Calculated properties

At the DFT (r2SCAN) level, Re3B (space group Cmcm) shows a density of 19.20 g/cm³, an energy above competing phases of -25 meV/atom, a cohesive energy of 7.43 eV/atom and a states at Fermi level of 0.54 per eV per atom. When Re3B (Cmcm) is measured, the density is 19.66 g/cm³ (X-ray density).

According to DFT (r2SCAN), the (20-3) surface of ScTi5N4 (space group C2/m) has a surface energy of 2.05 J/m2.

According to hybrid DFT (HSE06), bismuth dioxide (space group Pna21, #33) has a calculated band gap of 2.26 eV. In experiments on BiO2 (monoclinic, C2/c), the optical gap is 2.0 eV (powder, UV-Vis diffuse reflectance).

At the DFT (r2SCAN) level, BeAl7Ta16O48 (space group Amm2, #38) shows a largest atomic moment of 0.18 μB, a magnetisation of 0.02 T and a lead of parallel spins over the best other order of -9 meV per magnetic atom.

According to r2SCAN+rVV10, K3VSe4 (space group P212121, #19) has a density of 3.25 g/cm³, an energy above competing phases of 55 meV/atom and a cohesive energy of 3.51 eV/atom.

At the DFT (r2SCAN) level, a H interstitial defect in Ta2NbN3 (space group P-62m, #189) shows a binding energy of one added H atom of -0.94 eV, a volume that one added H atom takes up of 2.5 Å³ and a change of the cell's net moment with one H atom added of 0.00 μB.

At the r2SCAN+rVV10 level, IrSiS (001) (space group P21/c, #14) shows a work function of 5.28 eV.

At the DFT (r2SCAN) level, Ruddlesden-Popper Sr2ZrO4 (110) (space group I4/mmm, #139) shows a surface energy of 0.96 J/m2.

According to r2SCAN+U, ZnMnMo4O8 (space group F-43m) has a magnetic moment of 0.00 μB/atom.

At the DFT (r2SCAN) level, TaGaSi (space group Fdd2, #43) shows a volume of 15.3 Å³/atom.

According to r2SCAN+U, Mg3CoO4 (space group Pm-3m) has a bulk modulus of 174 GPa.

At the DFT (r2SCAN) level, SmScS3 (121) (space group Pnma, #62) shows a surface energy of 0.75 J/m2.